Q: What does r2SCAN+rVV10 with HSE06 band edges give for rhombohedral CuAlO2(01-12)/rhombohedral InSe(0001)?
A: The valence offset (film less substrate) is -0.32 eV and the conduction offset (film less substrate) is 2.05 eV.

Q: What does r2SCAN+rVV10 with HSE06 band edges give for GeS(100)/BaF2(111)?
A: The valence offset (film less substrate) is 4.15 eV and the conduction offset (film less substrate) is -3.00 eV.

Q: What does r2SCAN+rVV10 with HSE06 band edges give for RbI(110)/cubic GaN(110)?
A: The valence offset (film less substrate) is -0.59 eV and the conduction offset (film less substrate) is 1.02 eV.

Q: What does r2SCAN+rVV10 give for Mg3BN3(10-10) on a cubic ZrO2(110) substrate?
A: The work of separation is 1.99 J/m², the shortest distance across is 1.99 Å and the interface dipole is -0.34 eV.